Task: estimate the r2SCAN result for an O atom (bonded to 1 Ga and 2 Zn; 3.78 Å from the defect) at interstitial H (charge -1; as H on metal; nearest metals Zn at 1.7 Å, Zn at 1.9 Å, Zn at 2.1 Å, Ga at 2.7 Å and Zn at 2.7 Å) in reduced-density amorphous InGaZnO4 (ρ = 5.53 g cm⁻³) (remark: such values missed their lab check; a learned potential made the glass; usually not the lowest form at this charge; the sign means little, as η is near 1).
Answer: ¹⁷O NMR quadrupolar coupling parameter C_Q -4.20 MHz and electric-field-gradient (EFG) asymmetry η 0.95